DFT results

formula, symmetry, system, theory, energy of formation [eV]
hexagonal NbPtGe, #187, "neutral Ge antisite on the Nb site, 36-atom cell, chemical potentials of the pure elements", PET-OMat-S (machine-learned potential), 1.12